Calculated properties

Q: What does r2SCAN+rVV10 give for H1 Se1 V1 in P21/m?
A: The PDOS(EF) of vanadium 3d orbitals per eV per atom of V is 0.36, the PDOS(EF) of hydrogen 1s orbitals per eV per atom of H is 0.006 and the PDOS(EF) of selenium 4p orbitals per eV per atom of Se is 0.057.

Task: estimate the r2SCAN + SOC result for zirconium(IV) selenide in P63mc.
Answer: bandgap (r2SCAN, SOC included) 0.62 eV
Experimentally, ZrSe2 (1T, P-3m1) has a band gap of 1.1 eV.